- Lu4O5S (space group P21/m): r²SCAN calculated bandgap 3.9 eV
- ZnTh2HfP2N8 (space group P1): r²SCAN net magnetization 0.0 μ_B/atom
- Ba2FeAuO6 (space group Fm-3m): r2SCAN+U calculated bandgap 0.7 eV
- Cs2CuAcCl6 (space group Fm-3m): r2SCAN+rVV10 E_form -2.2 eV/atom
- MoOCl (space group P21/m): r2SCAN+rVV10 net magnetization 0.3 μ_B/atom
- Hg3S2 (space group C2): HSE06+D3 atomic volume 24 Å³ per atom
- actinium oxyfluoride (space group R-3m): HSE calculated bandgap 5.3 eV
- MgPtSn (space group F-43m): GGA-PBE E_form -0.7 eV/atom
- CuMg2GaS4 (space group I-42m): r2SCANh atomic volume 21 Å³ per atom
- Na6HgO3 (space group R-3m): r²SCAN E_form -1.2 eV/atom
- P6S3 (space group C2/c): r2SCAN+D4 E_form 0.2 eV/atom; vs measured: P4S2 (phase not stated): formation enthalpy = -104 kJ/mol, or -0.1796 eV/atom (298 K)
- KCoO2 (space group P4/nmm), double counting: following, kelvin: 600: PBEsol+DMFT at 600 K, paramagnetic DMFT bandgap Eg in the PM phase 2.6 eV, largest persistent on-site moment along one axis in the paramagnetic DMFT solution 3.6 μ_B, maximum DMFT instantaneous local moment √⟨m_z²⟩ 3.68 μ_B